Formula & System & Functional & Interatomic Ru-Cl distance in the activated complex (bond made by the reaction) [Å] & r‡(Ru-Cl), shorter of two cleaved bonds [Å] & Ru–Cl distance at the saddle point, longer of two bonds broken by the reaction [Å] & Lower bound on ν‡, the imaginary frequency at the saddle point [cm-1] \\
\hline
Cl-covered Ru(0001) (4.0 Cl atoms per nm² on the terrace) & etch step *RuCl + *Cl → RuCl2(g) (the Ru is an adatom, and takes Cl from the terrace), lateral cell area of 1.01 nm² & r2SCAN+rVV10 & 2.41 & 3.07 & 3.13 & 53 \\